DFT results

compound  system  functional  remark  core-level O 1s binding energy (from the vacuum level of the adsorbate-free surface, calibrated to one measured line) [eV]  core-level O 1s binding-energy shift (relative to the substrate's own line) [eV]
hydroxylated wurtzite ZnO(10-10), with 3.0 terminal OH, 3.0 bridging OH and 3.0 H2O per nm²  O atom (in C5HF6O2; bonded to C) of reacted hexafluoroacetylacetone (enol) (split into C5HF6O2 (on Zn) and H (on O)), coverage 0.75 per nm²  PBEsol ΔSCF on r2SCAN+rVV10 geometries  its lab check passed, but had no case like this; other products may be lower  536.53  1.48
anatase TiO2(001) hydroxylated to 4.7 terminal OH groups/nm²  surface O atom (bonded to Ti, and to Ti of the adsorbate; 0.4 Å below the adsorbate-free surface's top heavy atom) beside the adsorbed product of the step O-H* + TiI4 → O-TiI3* + HI, 0.78 nm⁻² coverage  HSE06 ΔSCF on r2SCAN+rVV10 geometries  its lab check passed, but had no case like this; the real surface's full reconstruction is left out; the product may have lower forms  535.59  -0.17
clean m-HfO2(001)  surface O atom (bonded to 2 Hf, and to Zr of the adsorbate; 0.2 Å above the adsorbate-free surface's top heavy atom) beside intact adsorbed ZrCl4, 0.95 nm⁻² coverage  HSE06 ΔSCF on r2SCAN+rVV10 geometries  its lab check passed, but had no case like this; the surface is metastable, as it has a lower form; partly dissociated, with a bond stretched by over 18%; a bond of the surface opens  536.11  0.07
hydroxylated monoclinic ZrO2 (-111) facet with 4.5 μ-OH groups per nm²  surface O atom (bonded to Zr, and to Zr of the adsorbate; accepting an H bond from O; 0.3 Å above the adsorbate-free surface's top heavy atom) beside the adsorbed product of the step O-Zr(C5H5)(NMe2)2* + O3 → O-Zr(C5H5)(NMe2)(NMeCH2-OOOH)* (earlier: ZrCp(NMe2)3 binds at O-H and loses NMe2 as HNMe2), 0.75 nm⁻² coverage  HSE06 ΔSCF on r2SCAN+rVV10 geometries  its lab check passed, but had no case like this; the product may have lower forms  534.11  -0.52